Calculated properties

trigonal CrO6PoSb (P-31c) by r2SCAN+U => 3d orbital population per Cr atom (occupied states) 4.0, mean energy of the filled chromium 3d states measured from the valence band edge -2.02 eV, 5s orbital population per Sb atom (occupied states) 0.7, mean energy of the filled antimony 5s states measured from the valence band edge -8.49 eV, 5p orbital population per Sb atom (occupied states) 1.0, mean energy of the filled antimony 5p states measured from the valence band edge -5.37 eV
monoclinic C10H14Cl2F5N3Ti (C2/c) by r2SCAN+rVV10 => m_h* along c 1.3 m_0
trigonal F6FeLiMn (P321) by r2SCAN+U => ΔE_hull 0.0 meV atom⁻¹, ρ_calc 3.82 g/cc
tetragonal CuGaMg2Se4 (I-42m) by r2SCAN shifted to the HSE06 gap => zero-frequency electronic refractive index 2.38, electronic dielectric constant 5.67, refractive index at 589 nm 2.60, long-wavelength Δn 0.072, double refraction for 589 nm light 0.106, photon energy hν at the 1 per micron onset of direct absorption 2.30 eV
orthorhombic Ba2F2S3V (Pnma) by r2SCAN meta-GGA => V quadrupolar coupling magnitude 2.53 MHz, highest pure quadrupole resonance frequency of vanadium 0.527 MHz, F-site V_zz -0.33 ×10²¹ V/m², EFG asymmetry (F) 0.86
monoclinic Ag4Au5Pt2 (C2/m) by r2SCAN meta-GGA => imaginary dielectric function ε_2 (interband only) at 3 eV 8.4, imaginary dielectric function ε_2 (interband only) at 5 eV 5.0
Ca7TiN6 (Ibam) by r2SCAN meta-GGA => m_h* along c 1.5 m_0, hole effective mass along b 2.2 m_0, hole mass along the a-axis 3.3 m_0
Cs2NaTl3Br6 (C2/m) by r2SCAN+rVV10 => 5p orbital population per Cs atom (occupied states) 6.0, mean energy of the filled cesium 5p states measured from the valence band edge -7.01 eV, 6s orbital population per Tl atom (occupied states) 1.9, mean energy of the filled thallium 6s states measured from the valence band edge -3.41 eV, 6p orbital population per Tl atom (occupied states) 0.8, 4p orbital population per Br atom (occupied states) 5.6
tetragonal B2Fe5Nb2Ta (P4/mbm) by r2SCAN meta-GGA => calculated electronic band gap E_g with SOC included 0.00 eV
alpha-I2Zr by r2SCAN+rVV10 => rigidity modulus 15.9 GPa, E-modulus 39.9 GPa, transverse contraction ratio 0.25, ρ_calc 5.94 g/cc, bulk modulus under hydrostatic loading 23.2 GPa, elastic anisotropy (universal index) 5.6
tetragonal AgAl5Ga (P4/mmm) by r2SCAN meta-GGA => bandwidth of hyperbolic dispersion 0.00 eV, mean imaginary dielectric constant ε₂ due to interband transitions at wavelengths of 800 to 2500 nm 57
PbHSe (P21/c) by r2SCAN shifted to the HSE06 gap + SOC => zero-frequency electronic refractive index 3.31, electronic dielectric constant 11.0, refractive index at 589 nm 4.29, long-wavelength Δn 1.209, double refraction for 589 nm light 2.444, photon energy hν at the 1 per micron onset of direct absorption 1.34 eV
tetragonal F5PdRb2 (P4/mmm) by HSE06 hybrid DFT => calculated smallest direct gap 2.99 eV
orthorhombic Ca2CuNi (Amm2) by r2SCAN meta-GGA => plasma energy 3.86 eV, RMS Fermi velocity 5.64 ×10⁵ m/s, ρ_0 × λ 19.6 ×10⁻¹⁶ Ω m², lowest plasma frequency ω_p 2.80 eV, largest intraband plasma frequency 4.94 eV, ρ_0λ along the best axis 12.2 ×10⁻¹⁶ Ω m²
orthorhombic CuRhTa (Imm2) by r2SCAN meta-GGA => DOS(E_F) 0.58 per eV per atom
CaHg2Br6 (C2/c) by r2SCAN+rVV10 => ΔE_hull 50 meV atom⁻¹, cohesive energy (E_coh) 2.48 eV atom⁻¹, ρ_calc 5.25 g/cc, spin-orbit-corrected formation energy per atom -1.076 eV atom⁻¹
monoclinic AsBa6Br3Te2 (C2/m) by r2SCAN+rVV10 => Ba-5d N(E_F) per eV per Ba atom 0.64, As-4s N(E_F) per eV per As atom 0.002, As-4p N(E_F) per eV per As atom 0.047, Te-5s N(E_F) per eV per Te atom 0.002, Te-5p N(E_F) per eV per Te atom 0.032, Br-4p N(E_F) per eV per Br atom 0.027
triclinic NNb2O5Y (P1) by HSE06 hybrid DFT => calculated band gap E_g 3.89 eV
Sr2AgAu3As4 (P-4m2) by r2SCAN meta-GGA => mean imaginary dielectric constant ε₂ due to interband transitions at wavelengths of 800 to 2500 nm 18
triclinic O8P2PbTh (P-1) by r2SCAN meta-GGA => nearest-neighbour P–O distance 1.53 Å, nearest-neighbour Th–O distance 2.40 Å, nearest-neighbour Pb–O distance 2.51 Å
hexagonal Ba2SiSnZn2 (P-6m2) by r2SCAN meta-GGA => rigidity modulus 29.3 GPa, E-modulus 71.7 GPa, transverse contraction ratio 0.23, ρ_calc 5.20 g/cc, bulk modulus under hydrostatic loading 43.1 GPa, elastic anisotropy (universal index) 0.09
tetragonal CoFeTi6 (I4/mmm) by r2SCAN meta-GGA => mean imaginary dielectric constant ε₂ due to interband transitions at wavelengths of 800 to 2500 nm 39
cubic Hf6N8Sc (Fm-3m) by r2SCAN meta-GGA => imaginary dielectric function ε_2 (interband only) at 0.5 eV 2.1, imaginary dielectric function ε_2 (interband only) at 0.75 eV 0.44, imaginary dielectric function ε_2 (interband only) at 1 eV 0.19, imaginary dielectric function ε_2 (interband only) at 1.25 eV 0.14, imaginary dielectric function ε_2 (interband only) at 1.5 eV 0.17, imaginary dielectric function ε_2 (interband only) at 2 eV 2.6
monoclinic F7PuZr (P2_1) by r2SCAN shifted to the HSE06 gap => RI at 589 nm (vibration direction 27° from a) 1.50, refractive index n along [010] at λ = 589 nm 1.51, n (λ = 589 nm, E at 39° to c) 1.51
rhombohedral AcFO (R-3m) by r2SCAN meta-GGA => 2p orbital population per F atom (occupied states) 5.5, mean energy of the filled fluorine 2p states measured from the valence band edge -4.03 eV
B2 AuCs by r2SCAN meta-GGA => C11 22.3 GPa, C12 9.9 GPa, C44 9.5 GPa
monoclinic CaS6Sc5 (C2/m) by r2SCAN meta-GGA => 3d orbital population per Sc atom (occupied states) 2.0, 3p orbital population per S atom (occupied states) 4.9, occupied S 3p band center relative to the Fermi level -5.47 eV
hexagonal B2Ru3Tb (P6/mmm) by r2SCAN meta-GGA (remark: metallic, and in good metals electrons carry most of the heat) => electronic heat conductivity λ_e at 300 K by the Wiedemann–Franz–Lorenz law 20 W m-1 K-1, B/G 2.13, compressional wave velocity 6.14 km/s, shear-wave speed c_s 3.30 km/s, Debye-averaged speed of sound 3.68 km/s, θ_Debye 466 K, amorphous limit of the lattice thermal conductivity 1.3 W m-1 K-1
MgAl2O4 (R3m) by r2SCAN meta-GGA => average Bader volume of Mg 4.9 Å³, average Bader volume of Al 3.2 Å³, average Bader volume of O 13.7 Å³
orthorhombic Ge4Ir (Ccce) by r2SCAN meta-GGA => Ge-site V_zz -5.32 ×10²¹ V/m², EFG asymmetry (Ge) 0.72, Ge quadrupolar coupling magnitude 25.2 MHz, highest pure quadrupole resonance frequency of germanium 4.02 MHz
orthorhombic C12H12Br2CdN4O6 (Fdd2) by r2SCAN+rVV10 => calculated smallest direct gap 2.18 eV
monoclinic Ba2CuGaS4 (P2_1/m) by r2SCAN meta-GGA => pressure coefficient of the band gap dE_g/dP -45.1 meV/GPa, calculated bandgap volume deformation potential α_V 2.46 eV, calculated volume deformation potential of the minimum direct band gap 2.52 eV, bulk modulus under hydrostatic loading 54.4 GPa